Calculated properties

PBEsol predicts that the (001) surface of MoFe2B4 in Immm (6.3 Å film) has a net magnetic moment μ of 0.47 Bohr magnetons per atom. rSCAN gives Co3Pd in Pm-3m a net magnetic moment μ of 1.50 Bohr magnetons per atom. r2SCAN gives a (11-20) thin film of NiCu (around 7 Å thick, {110} surface in the parent cubic setting, substitutional Ru on the outermost Cu sites) a net magnetic moment μ of 0.73 Bohr magnetons per atom. LDA predicts that VSn3S8 in P-3m1 has a net magnetic moment μ of 0.09 Bohr magnetons per atom. PBEsol gives Mn2IrGe in F-43m a net magnetic moment μ of 0.75 Bohr magnetons per atom. PBE predicts that the MnCoSi(001) surface in Pnma (slab thickness = 6.8 Å) has a net magnetic moment μ of 1.25 Bohr magnetons per atom. PBE+U gives MnCoSn2O6 in R3 (remark: not the ground state) a net magnetic moment μ of 0.80 Bohr magnetons per atom. r2SCAN gives the FeNi2(100) surface in I4/mmm (slab thickness = 5.0 Å) a net magnetic moment μ of 1.50 Bohr magnetons per atom. PBE+D3(BJ) gives a two-dimensional structure of VPBr in P63mc (1-layer slab) a net magnetic moment μ of 0.15 Bohr magnetons per atom. BLYP gives FeNi2Pt in P4/mmm a net magnetic moment μ of 1.18 Bohr magnetons per atom. PBEsol predicts that the FeB(001) surface in Pnma (slab thickness = 5.9 Å) has a net magnetic moment μ of 0.86 Bohr magnetons per atom. PBEsol predicts that the L10 FePt(110) surface (slab thickness = 9.5 Å) has a net magnetic moment μ of 1.66 Bohr magnetons per atom. optB88-vdW predicts that VMoW2O10 in Cm has a net magnetic moment μ of 0.12 Bohr magnetons per atom. PBE gives LaErO3 in P3m1 a net magnetic moment μ of 0.60 Bohr magnetons per atom. LDA predicts that a (110) thin film of TiFeSb (thickness ~8 Å, Sc replacing the outermost Ti atoms) has a net magnetic moment μ of 0.03 Bohr magnetons per atom. SCAN gives CoAgCu in I4mm a net magnetic moment μ of 0.59 Bohr magnetons per atom. PBE predicts that WTiO4 in Imm2 has a net magnetic moment μ of 0.26 Bohr magnetons per atom. PBEsol gives the EuS(110) surface in Fm-3m (slab thickness = 12.1 Å) a net magnetic moment μ of 3.48 Bohr magnetons per atom. PBEsol gives La3TiAl2O9 in P-3m1 a net magnetic moment μ of 0.06 Bohr magnetons per atom. LDA predicts that Co2Al in P-3m1 has a net magnetic moment μ of 0.69 Bohr magnetons per atom. LDA (VWN)+U gives Rb2ZnNiCl6 in P-3m1 a net magnetic moment μ of 0.20 Bohr magnetons per atom. WC gives the (100) surface of Fe2Co in Fmmm (7.1 Å film) a net magnetic moment μ of 2.41 Bohr magnetons per atom. LDA+U gives Mn2CoZnF8 in P2/m a net magnetic moment μ of 1.08 Bohr magnetons per atom. PBE gives the CoCu(10-10) surface in P63/mmc (slab thickness = 6.5 Å) a net magnetic moment μ of 0.84 Bohr magnetons per atom. rev-vdW-DF2 gives a two-dimensional structure of MnNiP2S6 in C2 (2 monolayers) a net magnetic moment μ of 0.70 Bohr magnetons per atom. LDA predicts that CrBr3 in R-3 has a net magnetic moment μ of 0.75 Bohr magnetons per atom. Experiment gives CrBr3 (R-3) a saturation moment per atom of 0.75 μB (extrapolated to 0 K). r2SCAN gives the L10 NiFe(101) surface in P4/mmm (slab thickness = 8.2 Å) a net magnetic moment μ of 1.82 Bohr magnetons per atom. r2SCAN predicts that the FeSe(11-20) surface in P63/mmc (slab thickness = 3.7 Å) has a net magnetic moment μ of 1.66 Bohr magnetons per atom. r2SCAN predicts that ZrTiFe2H2 in Amm2 (remark: doubtful) has a net magnetic moment μ of 0.37 Bohr magnetons per atom. BLYP predicts that V2CoNiSiGe in I212121 has a net magnetic moment μ of 0.16 Bohr magnetons per atom. PBEsol gives Fe2Ni in C2/m a net magnetic moment μ of 1.78 Bohr magnetons per atom. r2SCAN predicts that the L10 NiPt(101) surface (slab thickness = 4.3 Å) has a net magnetic moment μ of 0.78 Bohr magnetons per atom.